Calculated properties

HSE06 hybrid DFT run on baddeleyite (zirconia), Zr vacancy complexed with a Nb-for-Zr substitution (remark: the host may rearrange around Nb_Zr–v_Zr(+1)) finished: net magnetic moment of the defect with charge +1 = 0 Bohr magnetons
r2SCAN+rVV10 run on KPrS2 [R-3m, #166], (10-11) slab, top layer a half layer of K, then S (remark: 4f levels left out) finished: energy of filled surface states above the top of the valence band = 0.24 eV, isotropic surface stress f (tensile positive) = 0.2 N/m
r2SCAN meta-GGA run on MoN (molybdenum mononitride) [P6_3/mmc, #194], isolated Al solute atom (remark: it replaces Mo; with a chemical potential of 0.0 eV for the replaced atom) finished: solution energy referenced to the solute's elemental chemical potential = -0.70 eV
r2SCAN meta-GGA run on fcc copper [Fm-3m, #225], Cu-vacancy-assisted migration of Cu-site Mn finished: 3D migration barrier = 0.75 eV, maximum E_saddle among steps that move the dopant = 0.59 eV, activation energy for diffusion (E_a) = 1.87 eV, single-vacancy formation energy = 1.18 eV, solute-vacancy binding energy (positive when binding is favorable) = 0.06 eV; vs expt.: Cu (Fm-3m): activation energy of diffusion = 44 kcal/mol (for Mn)
r2SCAN meta-GGA run on LaPd [Cmcm, #63], (1 1 0) slab, top layer Pd, then La finished: isotropic surface stress f (tensile positive) = 0.5 N/m
r2SCAN meta-GGA run on Er5NiPb3 [P63/mcm], (10-11) surface, ending in half a plane of Er2Ni over Pb finished: isotropic surface stress f (tensile positive) = 1.0 N/m
r2SCAN+rVV10 with HSE06 band edges run on ordered Mg0.125Cd0.875Te [F-43m, #216], In-for-Cd substitution, 4b (0.5, 0.5, 0.5) finished: ε(0/+1) − E_v = 1.74 eV, donor ionization energy (0/+1) = 0.02 eV
r2SCAN meta-GGA run on Zr2Fe [I4/mcm], (101) surface, ending in Zr over Fe finished: isotropic surface stress f (tensile positive) = 1.2 N/m